Simulation summary

compound	space group	functional	ρ_calc [g/cc]	energy relative to the most stable decomposition products [meV/atom]	cohesive energy E_c [eV/atom]
SiHF	Pnma, #62	r2SCAN+rVV10	1.91	172	3.93
lithium tungsten oxide	Pnma, #62	r2SCAN	5.25	82	5.55